DFT results

optB88-vdW predicts that the (001) facet of CaO2 (calcium oxide) (Immm) (9.1 Å film) has an electron affinity χ of 2.6 eV.
r2SCAN+D3(BJ) gives a sheet of PtSSe (R-3m) (1 layer) (remark: doubtful) an electron affinity χ of 4.1 eV.
r2SCAN meta-GGA gives the (11-20) facet of Pt2NiCuAl6 intermetallic (P3m1) (8.3 Å film) an avg. NN distance rNN of 2.457 Å, a geometric slab thickness excluding atomic radii of 6.444 Å and a minimum atomic pair distance r_min of 2.373 Å.
DFT-LDA predicts that the (001) surface of Mg2Au3Ag4 (C2/m) (8.1 Å film) has a density of states N(E) averaged over approximately EF ± 0.2 eV of 0.324 states/eV per atom.